Within r²SCAN+rVV10//rev-vdW-DF2, CH3OH adsorbed on Ru(0001) precovered with 1.9 chd per nm² (1.59 nm² cell, chd: 1,3-cyclohexadiene) (remark: the same calculation in rev-vdW-DF2 missed its lab check on clean surfaces; the clean surface's cell may differ in width) is found to have a change in adsorption energy relative to the clean surface (positive = weaker binding) of 0.21 eV.

BH2 adsorbed on the Rh(211) surface with 1.7 preadsorbed acetylacetonate ligands per nm² (1.78 nm² cell, acac: acetylacetonate) was studied in r²SCAN+rVV10//rev-vdW-DF2 (remark: the same calculation in rev-vdW-DF2 missed its lab check on clean surfaces; an adsorbed state may be short-lived; the slab's lower magnetic state isn't used; the clean surface's cell may differ in width), where its change in adsorption energy relative to the clean surface (positive = weaker binding) equals 0.06 eV.